DFT results

| compound | system | theory | remark | result |
|---|---|---|---|---|
| pristine Ru(0001) | reaction MoO2Br2 → MoOBr2* + O*, supercell area of 1.01 nm² | optB88-vdW//r2SCAN+rVV10 | r2SCAN+rVV10 missed its lab check on barriers; a higher saddle may lie on the way; a lower path may exist; a structure isn't fully relaxed | transition-state energy (relative to the separated reactants) -2.17 eV |
| a-SiO2 with a surface OH coverage of 4.1 per nm² | reaction O-H* + Mo(PhEt)2 → O-Mo(PhEt)(PhEt·H)* (Mo(PhEt)2 = bis(ethylbenzene)molybdenum) at a full inhibitor layer of bis(dimethylamino)dimethylsilane (bound by SiMe2(NMe2)2 + H* → SiC4H12N* + C2H7N; 2.1 per nm²), less one molecule per cell,, supercell area of 1.45 nm² | HSE06-D3(BJ)//r2SCAN+rVV10 | not checked against measurements; a lower path may exist; a spectator ligand has slipped on or left its metal; an unconfirmed saddle; one patch of a glass that a learned potential made; the reference layer relaxed to a lower form; the slab has a lower form | transition-state energy (relative to the separated reactants) 1.74 eV; activation barrier (from the adsorbed state) 2.77 eV; shift of the transition-state energy by the inhibitor (inhibited less uninhibited surface, each at its best site) 1.83 eV |
| a-HfO2 with a surface OH coverage of 6.7 per nm² | reaction [C2H5O]* + HfCl4 → Cl* + [C2H5O]HfCl3 at a full inhibitor layer of ethanol (bound by EtOH + OH* → C2H5O* + H2O; 5.9 per nm²), less one molecule per cell,, supercell area of 1.19 nm² | optB88-vdW//r2SCAN+rVV10 | not checked against measurements; from a constrained structure, not a true saddle; one patch of a glass that a learned potential made; the top may be a constrained point on the way into the layer | transition-state energy (relative to the separated reactants) -0.61 eV |
| a-Si3N4 with 4.3 NH2/nm² and 4.3 NH/nm² | reaction N-H* + Mo(NMe2)4 → N-Mo(NMe2)3* + HNMe2 (Mo(NMe2)4 = tetrakis(dimethylamido)molybdenum), supercell area of 1.16 nm² | HSE06-D3(BJ)//r2SCAN+rVV10 | r2SCAN+rVV10 missed its lab check on barriers; its edge-sharing tetrahedra may be unusually reactive; one patch of a glass that a learned potential made; the slab has a lower form | transition-state energy (relative to the separated reactants) -0.20 eV |
| Sc2O3 in non-crystalline form | reaction Sc-O + H2O → Sc-OH + H-O of one molecule with one Sc-O bond, for one 2.02 Å Sc–O bond chosen for its low-energy transition state, attacked Sc coordinated by 6 O, leaving O by 3 Sc, Sc–O–Sc angles 98° and 123° to that bond | r2SCAN+rVV10 | barely checked against measurements; a learned potential made the glass; other bonds change too; probably about 0.2 eV too low, to judge by coupled cluster on molecules; the search is unsure in glasses with a metal; the attacked bond doesn't fully break | transition-state energy (relative to the free gas and the empty glass) -0.14 eV; activation barrier (from the molecule's lowest state beside the bond) 0.05 eV |
| bare W(110) | reaction Ru(tmm)(CO)3 → C7H5O3Ru* + H* (by C-H scission; Ru(tmm)(CO)3 = tricarbonyl(trimethylenemethane)ruthenium) at a full inhibitor layer of acetic acid (bound by AcOH → C2H3O2* + ½ H2; 7.4 per nm²), less one molecule per cell,, 1.48 nm² cell | optB88-vdW//r2SCAN+rVV10 | not checked against measurements; a lower path may exist | transition-state energy (relative to the separated reactants) 2.85 eV; activation barrier (from the adsorbed state) 3.27 eV; shift of the transition-state energy by the inhibitor (inhibited less uninhibited surface, each at its best site) 7.44 eV |
| a-Al2O3 with a surface OH coverage of 7.2 per nm² | reaction O-H* + AlMe2(OiPr) → O-AlMe2* + iPrOH (AlMe2(OiPr) = isopropoxodimethylaluminium) at a full inhibitor layer of acetylacetone (enol) (bound by Hacac + OH* → C5H7O2* + H2O; 3.6 per nm²), supercell area of 1.11 nm² | rev-vdW-DF2//r2SCAN+rVV10 | not checked against measurements; one patch of a glass that a learned potential made; the slab has a lower form | transition-state energy (relative to the separated reactants) 0.82 eV; activation barrier (from the adsorbed state) 2.25 eV; shift of the transition-state energy by the inhibitor (inhibited less uninhibited surface, each at its best site) 2.97 eV; reaction energy (from the separated reactants to the adsorbed products) -0.35 eV; reaction energy (from the separated reactants to the separated products) -0.80 eV |